## CuAuSn [F4̄3m]
SevenNet-0 (machine-learned potential) results
lowest zone-center optical phonon frequency (negative if imaginary): 96.20 cm⁻¹